Simulation summary

crystal & symmetry & system & theory & remark & result \\
\hline
monoclinic Zr(PO$_{4}$)F & C2/c, No. 15 & tantalum incorporated on the zirconium sublattice & hybrid DFT (HSE06) & - & transition level above valence band (+1/0) 4.40 eV; transition level below conduction band (+1/0) 1.73 eV; transition level above valence band (0/-1) 5.78 eV; transition level below conduction band (0/-1) 0.35 eV \\
hexagonal SrZnSi (strontium zinc silicide) & P6$_{3}$/mmc, No. 194 & (10$\bar{1}$1) surface plane, terminated by half a plane of Sr, with Zn beneath & DFT (r2SCAN) & - & outer atoms move out from slab middle (Sr) -0.21 Å \\
monoclinic NdEr$_{3}$S$_{6}$ (neodymium erbium sulfide) & P2$_{1}$/m, No. 11 & terbium incorporated on the neodymium sublattice, in the growth that favours it most & r2SCAN with HSE06 band edges & - & formation energy with Fermi level at valence band top (charge +2) 0.04 eV; formation energy with Fermi level at valence band top (charge +1) 0.37 eV; formation energy with Fermi level at valence band top (charge 0) 0.05 eV \\
cubic Sr(NO$_{3}$)$_{2}$ & Pa$\bar{3}$, No. 205 & lanthanum incorporated on the strontium sublattice & r2SCAN with HSE06 band edges & further charges may be stable & zero phonon line (hole capture at charge -1) 4.42 eV; relaxation energy (hole capture at charge -1) 2.41 eV; mean phonon energy (hole capture at charge -1) 46 meV; classical barrier to nonradiative capture (hole capture at charge -1) 0.42 eV; emission peak if radiative (hole capture at charge -1) 2.02 eV; emission width at 300 K (hole capture at charge -1) 0.93 eV \\
wolframite-type GaTaO$_{4}$ & - & tantalum self-interstitial & hybrid DFT (HSE06) & - & transition level above valence band (0/-1) 4.43 eV; transition level below conduction band (0/-1) 0.75 eV; transition level above valence band (-1/-2) 4.95 eV; transition level below conduction band (-1/-2) 0.23 eV \\
orthorhombic EuGe$_{2}$ (europium germanide) & Cmmm, No. 65 & (111) surface plane, Ge-terminated, with Eu beneath & DFT (r2SCAN) & - & surface energy 0.55 J/m² \\
rhombohedral ZnP$_{2}$N$_{4}$(02$\bar{2}$1) & R$\bar{3}$, No. 148 & P-terminated, with N, P and ZnN$_{3}$ beneath & DFT (r2SCAN) & - & surface energy 2.41 J/m² \\
monoclinic Ag$_{2}$SO$_{3}$ & P2$_{1}$/c, No. 14 & nitrogen incorporated on the oxygen sublattice, site 4e at 0.16 0.62 0.13, in the growth that favours it most & r2SCAN with HSE06 band edges & - & formation energy with Fermi level in mid gap 2.54 eV \\
tetragonal PdS & - & - & r2SCAN with HSE06 band edges & only lower bounds & p type limit above valence band -0.63 eV; n type limit below conduction band -1.16 eV \\
orthorhombic V$_{2}$FePt$_{3}$ intermetallic & Cmmm, No. 65 & (131) surface plane, V$_{2}$FePt$_{3}$-terminated, with V$_{2}$FePt$_{3}$ beneath & DFT (r2SCAN) & - & work function 4.78 eV \\
HfO$_{2}$ (hafnium oxide) & - & argon interstitial migration, monoclinic, net charge 0 & DFT (r2SCAN) & this method missed its lab check & migration barrier (within the (1 0 0) plane) 2.50 eV \\
orthorhombic BaCu$_{2}$Ge$_{2}$O$_{7}$(001) & Pnma, No. 62 & terminated by 2 O, with 2 Cu beneath, from the bulk band edges & DFT (r2SCAN) & - & electron affinity 4.34 eV \\